Computed values

compound & case & theory & remark & F 1s core ionization energy (relative to the vacuum level of the surface with no adsorbate, calibrated using one experimental peak) [eV] \\
\hline
fluorine-terminated m-HfO$_2$(001) with a bridging F density of 7.6 nm⁻² & F atom (bonded to Cl; F-Cl 1.66 Å) of intact adsorbed ClF3, adsorbed at an areal density of 0.95/nm² & r²SCAN ΔSCF on r²SCAN+rVV10 geometries & its lab check passed, but had no case like this; one of several forms of this termination; the surface is metastable, as it has a lower form; at best metastable, as a reacted form is lower; less sure, as electrons probably drifted into a level that the hole pulls down & 692.81 \\
clean wurtzite ZnO(10-10) & F atom (bonded to Zn of the surface) of reacted NF3 (split into FN (on O) and 2 × F (on Zn)), adsorbed at an areal density of 0.75/nm² & HSE06 ΔSCF on r²SCAN+rVV10 geometries & its lab check passed, but had no case like this; other products may be lower; less sure, as electrons probably drifted into a level that the hole pulls down & 687.99 \\